Computed values

| formula | space group | case | functional | remark | result |
|---|---|---|---|---|---|
| niobium (110) surface, bare before adsorption, with 3.3 × 10¹⁴ Br atoms/cm² adsorbed | - | 0.92 nm^2 surface supercell | r2SCAN+rVV10 | from a provisional projection | mean ICOHP of the intact back bonds to Nb before the modification (surface Nb bonded to 1 Br of the added atoms) -2.13 eV; mean ICOHP of the intact back bonds to Nb after the modification (surface Nb bonded to 1 Br of the added atoms) -2.04 eV |
| Al7BN8 | Cm | point defect W_{B}, ordered alloy | DD-RSH-CAM | - | zero phonon line (electron capture at charge +2) 3.53 eV; relaxation energy (electron capture at charge +2) 0.85 eV; mean phonon energy (electron capture at charge +2) 97 meV; lower bound on the Huang Rhys factor (electron capture at charge +2) 8.8; classical barrier to nonradiative capture (electron capture at charge +2) 2.11 eV; emission peak if radiative (electron capture at charge +2) 2.68 eV |
| zinc sulfide (ZnS) | F-43m | chlorine on the sulfur sublattice at the Zn-core 30° Shockley partial dislocation, Burgers vector 1/6⟨112⟩, line along ⟨110⟩, glide plane (111), core structure: glide set, unreconstructed, one defect per 15.2 Å of line | HSE06 on r2SCAN geometries | not checked against measurements | most stable charge state (at the core, Fermi level at mid-gap) 1 e; most stable charge state (in the bulk, Fermi level at mid-gap) 1 e |
| diffusion of the pair of substitutional Ru and a vacancy on Rh sites along the Σ5 (310)[001] symmetric tilt grain boundary in CsCl-type RhAl | - | - | RPBE | not checked against measurements | segregation energy from the same defect in bulk RhAl (negative if bound) -0.18 eV |